Calculated properties

a-HfAl2O5, reaction Hf-O + HBr → Hf-Br + H-O of one molecule with one Hf-O bond, single representative site, r(Hf–O) = 2.11 Å, 7 O on the attacked Hf, 2 Al + 1 Hf on the leaving O, angles to the bond 100°/101°
functional: r2SCAN+rVV10
remark: a learned potential made the glass; other bonds change too; the molecule falls apart with no barrier; the attacked bond doesn't fully break; includes a lasting rearrangement of the glass
zero-point correction to the reaction energy (from the free gas and the empty glass): 0.17 eV

HBr on the fluorinated (111) surface of bixbyite In2O3 carrying 10.1 F atoms per nm², coverage 0.56 per nm², reacted: split into Br (on In) and H (on F), 1 Br-H bond opened
functional: HSE06-D3//r2SCAN+rVV10
remark: not checked against measurements; one of several forms of this termination; other products may be lower
reactive adsorption energy from the gas (negative if exothermic): -1.85 eV

PH3 adsorbate on NiAl(100), Al-terminated
functional: RPBE//rev-vdW-DF2
remark: the same calculation in rev-vdW-DF2 missed its lab check
adsorption energy (negative if bound): -0.47 eV

CaF2 [Fm-3m], La on Ca's site next to interstitial F, in its lowest form at each charge
functional: HSE
remark: not checked against measurements
change in formation energy at a hydrostatic volume change of -1.5% (charge 0): 114 meV
change in formation energy at a hydrostatic volume change of +1.5% (charge 0): -108 meV
change in formation energy at -2% biaxial strain in the (001) plane in the most favourable orientation (charge 0): 208 meV
change in formation energy at +2% biaxial strain in the (001) plane in the most favourable orientation (charge 0): -237 meV
change in formation energy at -1% strain under uniaxial stress along [110] in the most favourable orientation (charge 0): 29 meV
change in formation energy at +1% strain under uniaxial stress along [110] in the most favourable orientation (charge 0): -29 meV

gas-phase dissociative electron attachment e⁻ + CoCp(CO)(CNMe) → Co(CO)(CNMe)⁻ + Cp, CNMe: methyl isocyanide
functional: r2SCAN-D4//ωB97X-D3(BJ)
remark: not checked against measurements; the double hybrid and the other functionals disagree; a ground state's spin is unsure
thermochemical threshold energy at 0 K: 2.72 eV

HfZrO4 [Pc, No. 7], lanthanum–lanthanum complex (La_Zr–La_Hf), polar orthorhombic phase, Hf and Zr in alternate (001) planes, charge 0, atom: O with 1 O at 1.50 Å, 2 Hf at 2.21 to 2.27 Å and 1 Zr at 2.40 Å, 4.5 Å from the defect
functional: r²SCAN
Bader charge of O (ground state): -0.74 e
change in the Bader charge of O (from the perfect crystal): 0.58 e

the transition state of the gas-phase protolysis Al(C2H5)(NH2)2 + NH3 → Al(NH2)3 + C2H6, singlet path
functional: ωB97X-D3(BJ)
Al-C distance (breaking bond): 2.17 Å
Al-C Mayer bond order (breaking bond): 0.58
H-N distance (breaking bond): 1.31 Å
H-N Mayer bond order (breaking bond): 0.43
Al-N distance (forming bond): 1.92 Å
Al-N Mayer bond order (forming bond): 0.68

tetragonal Nb4N3 [I4/mmm, No. 139], sodium atom occupying a niobium lattice site (Na_Nb), most favorable crystallographically distinct site, rich conditions limited only by the pure elements or spontaneous vacancies, no other intermetallics or compounds included
functional: optB86b-vdW on r2SCAN geometries
remark: not checked against measurements
solution energy (Nb-rich, Na from bulk Na): 1.56 eV
solution energy (N-rich, Na from bulk Na): -0.45 eV

amorphous oxide of In and Zn in the atomic ratio 1:3, O atom (bonded to 1 In and 3 Zn; 3.34 Å from the defect) at an O vacancy holding one H (charge +1; as H on metal; the missing O was bonded to 2 In and 2 Zn; nearest metals Zn at 1.9 Å, Zn at 2.2 Å, In at 2.4 Å, In at 2.4 Å and Zn at 3.1 Å)
functional: LAK on r2SCAN geometries
remark: such values missed their lab check; a learned potential made the glass
quadrupole coupling C_Q of ¹⁷O: -2.49 MHz

gaseous H2CN, name: methaniminyl radical
functional: binary-encounter-Bethe (BEB) theory on G0W0 levels//ωB97X-D3(BJ)
remark: not checked against measurements
total electron-impact ionization cross section at 12 eV: 0.0524 Å²
total electron-impact ionization cross section at 15 eV: 0.374 Å²
total electron-impact ionization cross section at 20 eV: 1.20 Å²
total electron-impact ionization cross section at 30 eV: 2.61 Å²
total electron-impact ionization cross section at 50 eV: 3.89 Å²
total electron-impact ionization cross section at 70 eV: 4.24 Å²

a single W adatom on Ta(110) with Ga in a quarter of its top layer
functional: r2SCAN+rVV10
remark: the added element's arrangement is assumed
energy change on exchange with a surface atom: -1.518 eV

hexagonal HfOsGe [P-62m, No. 189]
functional: r2SCAN+SOC
remark: not checked against measurements; the lattice has imaginary phonons at 295 K in one or more functionals
Fermi surface area summed over both spins: 18.9 Å⁻²
mean Fermi velocity: 5.33 ×10⁵ m/s
density of states at the Fermi level: 0.432 states/(eV atom)